Simulation summary

We ran harmonic transition-state theory on r2SCAN+rVV10//rev-vdW-DF2 on the reaction Ru(chd)* + O* → Ru(cyclo[CH2CHCHCHCHCH])* + OH* on Ru(0001) (chd: 1,3-cyclohexadiene) (remark: the same calculation in rev-vdW-DF2 missed its lab check on barriers) and found that its log10 of the forward rate constant in s⁻¹ (200 °C, per site at unit coverages) is -0.6, its log10 of the forward rate constant in s⁻¹ (300 °C, per site at unit coverages) is 1.8, its log10 of the forward rate constant in s⁻¹ (400 °C, per site at unit coverages) is 3.5 and its log10 of the backward rate constant in s⁻¹ (300 °C, per site at unit coverages) is 3.6.
We ran harmonic transition-state theory on r2SCAN+rVV10//rev-vdW-DF2 on the reaction MoF5* + B* → MoF4* + BF* on Mo(110) (remark: the same calculation in rev-vdW-DF2 missed its lab check on barriers; a lower path, on which other bonds change too, may exist) and found that its log10 of the forward rate constant in s⁻¹ (200 °C, per site at unit coverages) is 0.0, its log10 of the forward rate constant in s⁻¹ (300 °C, per site at unit coverages) is 2.4, its log10 of the forward rate constant in s⁻¹ (400 °C, per site at unit coverages) is 4.0 and its log10 of the backward rate constant in s⁻¹ (300 °C, per site at unit coverages) is -5.1.